DFT results

| compound | space group | functional | result |
|---|---|---|---|
| AsNaS₂ | P2₁/c, #14 | r2SCAN+rVV10 | lowest optical phonon frequency ω_opt(Γ) 29 cm⁻¹; highest zone-centre vibrational frequency including the LO shift 430 cm⁻¹ |
| BiCl₄Li | I4₁/a, #88 | r2SCAN+rVV10 | lowest optical phonon frequency ω_opt(Γ) 44 cm⁻¹; highest zone-centre vibrational frequency including the LO shift 395 cm⁻¹; mean wavenumber of the polar vibrational modes 50 cm⁻¹ |
| Ga₂MgTe₄ | I4̄, #82 | r2SCAN+rVV10 | lowest optical phonon frequency ω_opt(Γ) 59 cm⁻¹; highest zone-centre vibrational frequency including the LO shift 272 cm⁻¹ |
| PbCuScS3 | Cmcm | r2SCAN+rVV10 | lowest optical phonon frequency ω_opt(Γ) 22 cm⁻¹; highest zone-centre vibrational frequency including the LO shift 335 cm⁻¹ |
| ZnGeClF3 | Pmn21 | r2SCAN+D4 | lowest optical phonon frequency ω_opt(Γ) 11 cm⁻¹; highest zone-centre vibrational frequency including the LO shift 562 cm⁻¹; minimum eigenvalue of the static dielectric tensor 4.27 |
| Ba₃CaCl₆O | P6₃mc, #186 | r2SCAN+rVV10 | lowest optical phonon frequency ω_opt(Γ) 51 cm⁻¹; highest zone-centre vibrational frequency including the LO shift 447 cm⁻¹; mean wavenumber of the polar vibrational modes 97 cm⁻¹ |
| ClCsF₂Pb | I4mm, #107 | r2SCAN+rVV10 | lowest optical phonon frequency ω_opt(Γ) 48 cm⁻¹; highest zone-centre vibrational frequency including the LO shift 350 cm⁻¹; mean wavenumber of the polar vibrational modes 76 cm⁻¹ |
| Cu₂Te₄ThTl₂ | C2/m, #12 | r2SCAN+rVV10 | lowest optical phonon frequency ω_opt(Γ) 16 cm⁻¹; frequency of the highest phonon mode 166 cm⁻¹ |
| KBS2 | R-3c | r2SCAN+rVV10 | lowest optical phonon frequency ω_opt(Γ) 39 cm⁻¹; highest zone-centre vibrational frequency including the LO shift 954 cm⁻¹ |
| I₂Sn₂Te | R3̄m, #166 | r2SCAN+rVV10 | lowest optical phonon frequency ω_opt(Γ) 40 cm⁻¹; highest zone-centre vibrational frequency including the LO shift 145 cm⁻¹; mean wavenumber of the polar vibrational modes 41 cm⁻¹ |
| BaI2 | P-62m | r2SCAN+rVV10 | lowest optical phonon frequency ω_opt(Γ) 37 cm⁻¹; highest zone-centre vibrational frequency including the LO shift 130 cm⁻¹; mean wavenumber of the polar vibrational modes 52 cm⁻¹ |
| S₃SnTl₂ | C2/m, #12 | r2SCAN+rVV10 | lowest optical phonon frequency ω_opt(Γ) 9 cm⁻¹; highest zone-centre vibrational frequency including the LO shift 380 cm⁻¹ |